Computed values

At the r2SCAN with spin–orbit coupling level, ordered Cd0.25Zn0.75O (space group No. 31) shows a spin splitting ΔE_VB of 0.00 meV and a CB spin splitting of 0.00 meV.
According to r2SCAN with spin–orbit coupling, AlTlOS (space group No. 29) has a spin splitting ΔE_VB of 0.00 meV and a CB spin splitting of 59 meV.
At the r2SCAN with spin–orbit coupling level, RaSrSiS4 (space group P21/m) shows a spin splitting ΔE_VB of 0.00 meV, a valence-band linear Rashba/Dresselhaus spin-splitting coefficient of 0.00 eV Å, a CB spin splitting of 0.00 meV and a k-linear conduction-band spin-splitting coefficient of 0.00 eV Å.
At the r2SCAN with spin–orbit coupling level, C8H8Br2CdN2S2 (space group No. 2) shows a spin splitting ΔE_VB of 0.00 meV, a valence-band linear Rashba/Dresselhaus spin-splitting coefficient of 0.00 eV Å, a CB spin splitting of 0.00 meV and a k-linear conduction-band spin-splitting coefficient of 0.00 eV Å.
At the r2SCAN with spin–orbit coupling level, VNaO2F2 (space group No. 4) shows a spin splitting ΔE_VB of 0.00 meV and a CB spin splitting of 0.00 meV.
At the r2SCAN with spin–orbit coupling level, TaTl2RbF8 (space group No. 10) shows a spin splitting ΔE_VB of 0.00 meV, a valence-band linear Rashba/Dresselhaus spin-splitting coefficient of 0.00 eV Å, a CB spin splitting of 0.00 meV and a k-linear conduction-band spin-splitting coefficient of 0.00 eV Å.
According to r2SCAN with spin–orbit coupling, CaAl2S4 (space group Fddd) has a spin splitting ΔE_VB of 0.00 meV, a valence-band linear Rashba/Dresselhaus spin-splitting coefficient of 0.00 eV Å, a CB spin splitting of 0.00 meV and a k-linear conduction-band spin-splitting coefficient of 0.00 eV Å.
At the r2SCAN with spin–orbit coupling level, C12H16MoO7P (space group No. 2) shows a spin splitting ΔE_VB of 0.00 meV, a valence-band linear Rashba/Dresselhaus spin-splitting coefficient of 0.00 eV Å, a CB spin splitting of 0.00 meV and a k-linear conduction-band spin-splitting coefficient of 0.00 eV Å.
According to r2SCAN with spin–orbit coupling, AcCs5O4 (space group No. 12) has a spin splitting ΔE_VB of 0.00 meV, a valence-band linear Rashba/Dresselhaus spin-splitting coefficient of 0.00 eV Å, a CB spin splitting of 0.00 meV and a k-linear conduction-band spin-splitting coefficient of 0.00 eV Å.
According to r2SCAN with spin–orbit coupling, NaGeSbO5 (space group No. 33) has a spin splitting ΔE_VB of 0.00 meV and a CB spin splitting of 0.00 meV.
At the r2SCAN with spin–orbit coupling level, Ta3Ca2FrO10 (space group No. 123) shows a spin splitting ΔE_VB of 0.00 meV, a valence-band linear Rashba/Dresselhaus spin-splitting coefficient of 0.00 eV Å, a CB spin splitting of 0.00 meV and a k-linear conduction-band spin-splitting coefficient of 0.00 eV Å.
At the r2SCAN with spin–orbit coupling level, Ag5KF6 (space group No. 12) shows a spin splitting ΔE_VB of 0.00 meV, a valence-band linear Rashba/Dresselhaus spin-splitting coefficient of 0.00 eV Å, a CB spin splitting of 0.00 meV and a k-linear conduction-band spin-splitting coefficient of 0.00 eV Å.
According to r2SCAN with spin–orbit coupling, Y3LuO6 (space group No. 5) has a spin splitting ΔE_VB of 40 meV, a valence-band linear Rashba/Dresselhaus spin-splitting coefficient of 0.12 eV Å and a CB spin splitting of 0.00 meV.
According to r2SCAN with spin–orbit coupling, AlHg2TlCl4 (space group No. 1) has a spin splitting ΔE_VB of 0.00 meV, a valence-band linear Rashba/Dresselhaus spin-splitting coefficient of 0.09 eV Å and a CB spin splitting of 180 meV.
According to r2SCAN with spin–orbit coupling, ordered In0.5Ga0.5F2 (space group No. 15) has a spin splitting ΔE_VB of 0.00 meV, a valence-band linear Rashba/Dresselhaus spin-splitting coefficient of 0.00 eV Å, a CB spin splitting of 0.00 meV and a k-linear conduction-band spin-splitting coefficient of 0.00 eV Å.
According to r2SCAN with spin–orbit coupling, Li2HfF6 (space group P-31m) has a spin splitting ΔE_VB of 0.00 meV, a valence-band linear Rashba/Dresselhaus spin-splitting coefficient of 0.00 eV Å, a conduction-band split-off energy of 0.39 eV, a CB spin splitting of 0.00 meV and a k-linear conduction-band spin-splitting coefficient of 0.00 eV Å.
According to r2SCAN with spin–orbit coupling, C9H14O4S (space group P-1) has a spin splitting ΔE_VB of 0.00 meV, a valence-band linear Rashba/Dresselhaus spin-splitting coefficient of 0.00 eV Å, a CB spin splitting of 0.00 meV and a k-linear conduction-band spin-splitting coefficient of 0.00 eV Å.
At the r2SCAN with spin–orbit coupling level, KZn4(PO4)3 (space group Pccn) shows a spin splitting ΔE_VB of 0.00 meV, a valence-band linear Rashba/Dresselhaus spin-splitting coefficient of 0.00 eV Å, a CB spin splitting of 0.00 meV and a k-linear conduction-band spin-splitting coefficient of 0.00 eV Å.
At the r2SCAN with spin–orbit coupling level, Cs2Hg(CO3)2 (space group C2/m) shows a spin splitting ΔE_VB of 0.00 meV, a valence-band linear Rashba/Dresselhaus spin-splitting coefficient of 0.00 eV Å, a CB spin splitting of 0.00 meV and a k-linear conduction-band spin-splitting coefficient of 0.00 eV Å.
At the r2SCAN with spin–orbit coupling level, CuNa2KO2 (space group No. 107) shows a spin splitting ΔE_VB of 0.00 meV and a CB spin splitting of 0.00 meV.
According to r2SCAN with spin–orbit coupling, CdK4As2 (space group No. 166) has a spin splitting ΔE_VB of 0.00 meV, a valence-band linear Rashba/Dresselhaus spin-splitting coefficient of 0.00 eV Å, a CB spin splitting of 0.00 meV and a k-linear conduction-band spin-splitting coefficient of 0.00 eV Å.
According to r2SCAN with spin–orbit coupling, MoLa2Ba3O9 (space group No. 164) has a spin splitting ΔE_VB of 0.00 meV, a valence-band linear Rashba/Dresselhaus spin-splitting coefficient of 0.00 eV Å, a CB spin splitting of 0.00 meV and a k-linear conduction-band spin-splitting coefficient of 0.00 eV Å.
At the r2SCAN with spin–orbit coupling level, Ti7ZrBa8O24 (space group No. 107) shows a spin splitting ΔE_VB of 0.00 meV and a CB spin splitting of 0.00 meV.
According to r2SCAN with spin–orbit coupling, Y2MoO4(SeO3)2 (space group P-1) has a spin splitting ΔE_VB of 0.00 meV, a valence-band linear Rashba/Dresselhaus spin-splitting coefficient of 0.00 eV Å, a CB spin splitting of 0.00 meV and a k-linear conduction-band spin-splitting coefficient of 0.00 eV Å.
At the r2SCAN with spin–orbit coupling level, benitoite-type MgKP3O9 shows a spin splitting ΔE_VB of 0.00 meV and a CB spin splitting of 0.00 meV.
At the r2SCAN with spin–orbit coupling level, scandium selenite (Sc2(SeO3)3) (space group No. 176) shows a spin splitting ΔE_VB of 0.00 meV, a valence-band linear Rashba/Dresselhaus spin-splitting coefficient of 0.00 eV Å, a CB spin splitting of 0.00 meV and a k-linear conduction-band spin-splitting coefficient of 0.00 eV Å.
According to r2SCAN with spin–orbit coupling, C13H12N2O4 (space group P21) has a spin splitting ΔE_VB of 0.00 meV and a CB spin splitting of 0.00 meV.
According to r2SCAN with spin–orbit coupling, MgAgF3 (space group No. 167) has a spin splitting ΔE_VB of 0.00 meV, a valence-band linear Rashba/Dresselhaus spin-splitting coefficient of 0.00 eV Å, a CB spin splitting of 0.00 meV and a k-linear conduction-band spin-splitting coefficient of 0.00 eV Å.
According to r2SCAN with spin–orbit coupling, Ga2Rb2As2O7 (space group No. 164) has a spin splitting ΔE_VB of 0.00 meV, a valence-band linear Rashba/Dresselhaus spin-splitting coefficient of 0.00 eV Å, a CB spin splitting of 0.00 meV and a k-linear conduction-band spin-splitting coefficient of 0.00 eV Å.
At the r2SCAN with spin–orbit coupling level, SrBe2As2 (space group P-3m1) shows a spin splitting ΔE_VB of 0.00 meV, a valence-band linear Rashba/Dresselhaus spin-splitting coefficient of 0.00 eV Å, a CB spin splitting of 0.00 meV and a k-linear conduction-band spin-splitting coefficient of 0.00 eV Å.
According to r2SCAN with spin–orbit coupling, Sr2InIO6 (space group C2/m) has a spin splitting ΔE_VB of 0.00 meV, a valence-band linear Rashba/Dresselhaus spin-splitting coefficient of 0.00 eV Å, a CB spin splitting of 0.00 meV and a k-linear conduction-band spin-splitting coefficient of 0.00 eV Å.
At the r2SCAN with spin–orbit coupling level, Li2YSbS4 (space group Imma) shows a spin splitting ΔE_VB of 0.00 meV, a valence-band linear Rashba/Dresselhaus spin-splitting coefficient of 0.00 eV Å, a CB spin splitting of 0.00 meV and a k-linear conduction-band spin-splitting coefficient of 0.00 eV Å.